First-principles data

Crystal; Symmetry; Theory; Remark; Formation energy [eV/atom]
Ge2HfO8Ti; C2/m; DFT-PBEsol; -; -2.55
AgBiCa; P4/nmm; LAK; doubtful: it includes the strain energy of another functional's geometry; -0.46